First-principles data

When ZrCoIr$_2$ [P4/mmm] is calculated with DFT (r2SCAN), the formation enthalpy is -0.58 eV per atom.